{"formula": "the reaction Mo(N(CH3)2)* → Mo(CH3NCH2)* + H* on Si-terminated Mo3Si(110)", "xc": "r2SCAN+rVV10//rev-vdW-DF2", "remark": "the same calculation in rev-vdW-DF2 missed its lab check; the barrier may be too low, as DFT didn't follow the whole path", "activation barrier from the adsorbed reactant [eV]": 0.90}